Simulation summary

Q: What does r2SCAN+rVV10 give for RbLaMnS3 (Cmcm)?
A: The electrons per atom (filled shells, Rb 4p) is 6.0, the band centre from the valence band top (filled shells, Rb 4p) is -10.41 eV, the electrons per atom (filled shells, La 5d) is 1.8, the electrons per atom (filled shells, La 4f) is 0.2, the band centre from the valence band top (filled shells, La 4f) is -1.33 eV and the electrons per atom (filled shells, Mn 3d) is 5.4.

Task: estimate the DFT (r2SCAN) result for HoCo3Cu2 (P6/mmm).
Answer: electrons per atom (filled shells, Ho 5d) 2.4, band centre from the Fermi level (filled shells, Ho 5d) -2.84 eV, electrons per atom (filled shells, Co 3d) 7.8, band centre from the Fermi level (filled shells, Co 3d) -2.41 eV, electrons per atom (filled shells, Cu 3d) 9.7 and band centre from the Fermi level (filled shells, Cu 3d) -3.48 eV

Task: estimate the DFT (r2SCAN) result for potassium tetrafluorobromate(III) (KBrF4) (I4/mcm).
Answer: electrons per atom (filled shells, K 3p) 6.0, band centre from the valence band top (filled shells, K 3p) -10.37 eV, electrons per atom (filled shells, Br 4p) 3.3, band centre from the valence band top (filled shells, Br 4p) -3.79 eV, electrons per atom (filled shells, F 2p) 5.5 and band centre from the valence band top (filled shells, F 2p) -2.86 eV

Task: estimate the DFT (r2SCAN) result for Y4RhGa3 (Pmm2).
Answer: electrons per atom (filled shells, Ga 4p) 2.4 and band centre from the Fermi level (filled shells, Ga 4p) -1.94 eV

Task: estimate the DFT (r2SCAN) result for Ba6EuCl2F12 (P-6).
Answer: electrons per atom (filled shells, Cl 3p) 5.7, band centre from the valence band top (filled shells, Cl 3p) -5.81 eV, electrons per atom (filled shells, F 2p) 5.7 and band centre from the valence band top (filled shells, F 2p) -6.93 eV

Q: What does DFT (r2SCAN) give for Zr8C3ON3 (R-3m)?
A: The electrons per atom (filled shells, N 2p) is 4.2 and the band centre from the Fermi level (filled shells, N 2p) is -4.89 eV.

Q: What does r2SCAN+rVV10 give for KHfSe2F (P21/m)?
A: The electrons per atom (filled shells, F 2p) is 5.5 and the band centre from the valence band top (filled shells, F 2p) is -5.38 eV.

Q: What does DFT (r2SCAN) give for α-gallium orthoarsenate?
A: The electrons per atom (filled shells, Ga 4s) is 0.5, the band centre from the valence band top (filled shells, Ga 4s) is -6.04 eV, the electrons per atom (filled shells, Ga 4p) is 0.8, the band centre from the valence band top (filled shells, Ga 4p) is -3.43 eV, the electrons per atom (filled shells, As 4s) is 0.5 and the band centre from the valence band top (filled shells, As 4s) is -8.17 eV.

Task: estimate the r2SCAN+U+rVV10 result for CsBaMn2I8 (P-3).
Answer: electrons per atom (filled shells, I 5p) 5.5 and band centre from the Fermi level (filled shells, I 5p) -1.39 eV

Task: estimate the DFT (r2SCAN) result for Ba3Zn2Ge4 (C2/m).
Answer: electrons per atom (filled shells, Ba 5p) 6.0, band centre from the Fermi level (filled shells, Ba 5p) -13.84 eV, electrons per atom (filled shells, Zn 3d) 10, band centre from the Fermi level (filled shells, Zn 3d) -7.63 eV, electrons per atom (filled shells, Ge 4s) 1.6 and band centre from the Fermi level (filled shells, Ge 4s) -8.50 eV

Task: estimate the DFT (r2SCAN) result for Ti10AuSn6 (P-31m).
Answer: electrons per atom (filled shells, Sn 5p) 3.2 and band centre from the Fermi level (filled shells, Sn 5p) -2.89 eV

Q: What does r2SCAN+rVV10 give for Tl2CaUSe4 (P2/m)?
A: The electrons per atom (filled shells, Se 4p) is 4.7 and the band centre from the valence band top (filled shells, Se 4p) is -2.54 eV.

Task: estimate the DFT (r2SCAN) result for AcCdSbO (P4/nmm).
Answer: electrons per atom (filled shells, Sb 5s) 1.7, band centre from the valence band top (filled shells, Sb 5s) -9.30 eV, electrons per atom (filled shells, Sb 5p) 4.2, band centre from the valence band top (filled shells, Sb 5p) -2.33 eV, electrons per atom (filled shells, O 2p) 4.7 and band centre from the valence band top (filled shells, O 2p) -3.83 eV

Q: What does DFT (r2SCAN) give for LaMnAgSi2 (I-4m2)?
A: The electrons per atom (filled shells, Ag 4d) is 9.7, the band centre from the Fermi level (filled shells, Ag 4d) is -5.80 eV, the electrons per atom (filled shells, Si 3p) is 3.2 and the band centre from the Fermi level (filled shells, Si 3p) is -3.17 eV.

Task: estimate the DFT (r2SCAN) result for Y3NiIn3Si2 (P-62m).
Answer: electrons per atom (filled shells, In 5p) 2.2, band centre from the Fermi level (filled shells, In 5p) -3.58 eV, electrons per atom (filled shells, Si 3p) 3.0 and band centre from the Fermi level (filled shells, Si 3p) -3.03 eV

Q: What does DFT (r2SCAN) give for La2AuAl (P21/m)?
A: The electrons per atom (filled shells, Al 3p) is 2.3 and the band centre from the Fermi level (filled shells, Al 3p) is -1.76 eV.

Q: What does DFT (r2SCAN) give for Sc4GaC2Sb (P-6m2)?
A: The electrons per atom (filled shells, Sc 3d) is 1.7, the electrons per atom (filled shells, Ga 4s) is 1.4, the band centre from the Fermi level (filled shells, Ga 4s) is -5.41 eV, the electrons per atom (filled shells, Ga 4p) is 2.3, the band centre from the Fermi level (filled shells, Ga 4p) is -1.48 eV and the electrons per atom (filled shells, C 2p) is 3.5.

Task: estimate the DFT (r2SCAN) result for Li3Ho3ZrS8 (R-3m).
Answer: electrons per atom (filled shells, Ho 5d) 1.8, electrons per atom (filled shells, Zr 4d) 2.5, electrons per atom (filled shells, S 3p) 4.8 and band centre from the valence band top (filled shells, S 3p) -1.90 eV

Task: estimate the r2SCAN+rVV10 result for C6H5FN2O (P21/c).
Answer: electrons per atom (filled shells, C 2p) 2.7, band centre from the valence band top (filled shells, C 2p) -5.28 eV, electrons per atom (filled shells, H 1s) 0.6, band centre from the valence band top (filled shells, H 1s) -6.27 eV, electrons per atom (filled shells, O 2p) 4.5 and band centre from the valence band top (filled shells, O 2p) -4.45 eV

Q: What does r2SCAN+rVV10 give for Bi2TeS5 (Cmcm)?
A: The electrons per atom (filled shells, Bi 6s) is 1.9, the band centre from the valence band top (filled shells, Bi 6s) is -10.02 eV, the electrons per atom (filled shells, Bi 6p) is 2.2, the electrons per atom (filled shells, Te 5s) is 1.9, the band centre from the valence band top (filled shells, Te 5s) is -11.60 eV and the electrons per atom (filled shells, Te 5p) is 3.1.

Task: estimate the DFT (r2SCAN) result for Ba2Pt2Sn (Immm).
Answer: electrons per atom (filled shells, Sn 5p) 3.4 and band centre from the Fermi level (filled shells, Sn 5p) -2.39 eV

Q: What does DFT (r2SCAN) give for Ba8PdAg2Au (P2/m)?
A: The electrons per atom (filled shells, Au 5d) is 9.8 and the band centre from the Fermi level (filled shells, Au 5d) is -4.90 eV.

Q: What does DFT (r2SCAN) give for RhCuAgZn (F-43m)?
A: The electrons per atom (filled shells, Zn 3d) is 10 and the band centre from the Fermi level (filled shells, Zn 3d) is -7.38 eV.

Task: estimate the DFT (r2SCAN) result for LaInAl3 (Imma).
Answer: electrons per atom (filled shells, La 5d) 2.5, band centre from the Fermi level (filled shells, La 5d) -2.20 eV, electrons per atom (filled shells, La 4f) 0.1, band centre from the Fermi level (filled shells, La 4f) -1.40 eV, electrons per atom (filled shells, In 5s) 1.1 and band centre from the Fermi level (filled shells, In 5s) -5.43 eV